BaLuPt2 (space group P21/m) was studied in DFT (r2SCAN), where its total magnetic moment per atom equals 0.00 μ_B/atom. ZnBeO2 (space group Pmc21, no. 26) was studied in r²SCAN+rVV10, where its total magnetic moment per atom equals 0.00 μ_B/atom. Li5ReO6 (space group C2/m) was studied in r²SCAN+rVV10, where its total magnetic moment per atom equals 0.00 μ_B/atom. Within r²SCAN+rVV10, SrSc2Se4 (space group Pnma, no. 62) is found to have a total magnetic moment per atom of 0.00 μ_B/atom. Nd2BeTiO6 (space group C2/m, no. 12) was studied in DFT (r2SCAN) (remark: 4f moments left out), where its total magnetic moment per atom equals 0.00 μ_B/atom. C14 Laves phase KAg2 was studied in DFT (r2SCAN), where its total magnetic moment per atom equals 0.00 μ_B/atom. Within r²SCAN+rVV10, K2BaCe2As4 (space group R-3m, no. 166) is found to have a total magnetic moment per atom of 0.00 μ_B/atom. Zn2TiO4 (zinc orthotitanate) (space group Imma, no. 74) was studied in DFT (r2SCAN), where its total magnetic moment per atom equals 0.00 μ_B/atom. Within DFT (r2SCAN), A-type praseodymium(III) oxide (remark: 4f moments left out) is found to have a total magnetic moment per atom of 0.00 μ_B/atom. TaReO6 (space group C2, no. 5) was studied in r²SCAN+rVV10, where its total magnetic moment per atom equals 0.00 μ_B/atom. Within r²SCAN+rVV10, cubic perovskite AgZnF3 is found to have a total magnetic moment per atom of 0.00 μ_B/atom. spinel MgRh2O4 (space group Fd-3m) was studied in r²SCAN+rVV10, where its total magnetic moment per atom equals 0.00 μ_B/atom. Within r²SCAN+D4, Pt2Te3 (space group Pmmn, no. 59) is found to have a total magnetic moment per atom of 0.00 μ_B/atom. Sm4N2Se3 (space group C2/m, no. 12) was studied in DFT (r2SCAN) (remark: 4f moments left out), where its total magnetic moment per atom equals 0.00 μ_B/atom. wurtsalt ZnZrN2 (space group P3m1, no. 156) was studied in HSE06+D3, where its total magnetic moment per atom equals 0.00 μ_B/atom. Hf2NbMo2C4 (space group C2/m) was studied in DFT (PBEsol), where its total magnetic moment per atom equals 0.00 μ_B/atom. LuOF (lutetium oxyfluoride) (space group R-3m, no. 166) was studied in DFT (r2SCAN), where its total magnetic moment per atom equals 0.00 μ_B/atom. RaAcI5 (space group P21/m, no. 11) was studied in r²SCAN+rVV10, where its total magnetic moment per atom equals 0.00 μ_B/atom. HgZn2F6 (space group Pbcn) was studied in r²SCAN+rVV10, where its total magnetic moment per atom equals 0.00 μ_B/atom. CeZrRe3Os (space group P-3m1, no. 164) was studied in DFT (PBE), where its total magnetic moment per atom equals 0.00 μ_B/atom. Within DFT (r2SCAN), NaInTe2O8 (space group P2/c, no. 13) is found to have a total magnetic moment per atom of 0.00 μ_B/atom. Within vdW-DF3-opt2, matlockite-type SrBrF (space group P4/nmm) is found to have a total magnetic moment per atom of 0.00 μ_B/atom. Within DFT (r2SCAN), NpAg2Au2 (space group C2/m, no. 12) is found to have a total magnetic moment per atom of 0.00 μ_B/atom. Within r²SCAN+rVV10, CsCdSbSe3 (space group P21/c, no. 14) is found to have a total magnetic moment per atom of 0.00 μ_B/atom. Within DFT (r2SCAN), LaHoAl4 (space group F-43m) (remark: 4f moments left out) is found to have a total magnetic moment per atom of 0.00 μ_B/atom. Within DFT (r2SCAN), LaIr2P2 (space group P4/nmm, no. 129) is found to have a total magnetic moment per atom of 0.00 μ_B/atom. Pt2GaSn2 (space group P63/mmc, no. 194) was studied in DFT (r2SCAN), where its total magnetic moment per atom equals 0.00 μ_B/atom. RbTlTa2O6 (space group Imma) was studied in DFT (r2SCAN), where its total magnetic moment per atom equals 0.00 μ_B/atom. Within DFT (r2SCAN), K3ZnF5 (space group P4/mmm, no. 123) is found to have a total magnetic moment per atom of 0.00 μ_B/atom. BaMg2Ge2 (space group I4/mmm, no. 139) was studied in DFT (r2SCAN), where its total magnetic moment per atom equals 0.00 μ_B/atom. SrAg2Si2 (space group I4/mmm) was studied in DFT (PBE), where its total magnetic moment per atom equals 0.00 μ_B/atom. CaIr2Si2 (space group I4/mmm, no. 139) was studied in DFT (r2SCAN), where its total magnetic moment per atom equals 0.00 μ_B/atom.